First-principles data

crystal	case	method	remark	result
a free-standing (101) film of 8 cation layers cut from polar orthorhombic (Pca21) HfO2	polar axis c, with 1 × (O replaced by 2 F) on each face per 36 Å² cell	one-shot HSE06 on r²SCAN+rVV10 orbitals and geometries	not checked against measurements; it may have no barrier to the lower form; only metastable; the k-mesh can miss a band edge	electron affinity χ of the positively poled surface, referenced to the bulk conduction band minimum 2.04 eV; electron affinity χ of the negatively poled surface, referenced to the bulk conduction band minimum 4.39 eV
a free-standing (101) film of 6 cation layers cut from rutile (P42/mnm) TiO2	2×1 cell, with 1 NH3 taken up on each face per 50 Å² cell	r²SCAN+rVV10	not checked against measurements; sensitive to the arrangement of H; the k-mesh can miss a band edge	E_vac − E_CBM(bulk) averaged over both faces 3.40 eV